Calculated properties

Within HSE06 ΔSCF on r2SCAN+rVV10 geometries, a C atom (in C4H11O3P; bonded to 2 H and 2 C; C-C 1.52 to 1.53 Å) of reacted BuPO3H2 (bonded to the surface, from which Cl came loose) on 2×1-reconstructed Si(100) slab with both atoms of every dimer singly Cl-terminated (coverage 0.42 per nm²) (remark: not checked against measurements; other products may be lower) is found to have a core-level C 1s binding-energy shift (relative to C bonded to 2 H and 2 C in gaseous BuPO3H2, 1.52 and 1.52 Å from its heavy neighbours) of -0.36 eV. Within PBEsol ΔSCF on r2SCAN+rVV10 geometries, a C atom (in a molecule with no bond to the surface; bonded to 3 H and Si; 3.2 Å above the adsorbate-free surface's top heavy atom; one of 2 alike) of intact adsorbed SiMe3(OMe) on Ru(0001), with a quarter layer of O in hcp hollows (2×2) (coverage 0.99 per nm²) (remark: not checked against measurements; the hole is probably overscreened in this small cell) is found to have a core-level C 1s binding-energy shift (relative to C bonded to 3 H and Si in gaseous SiMe3(OMe), after adding the adsorbate-free surface's work function) of -0.08 eV.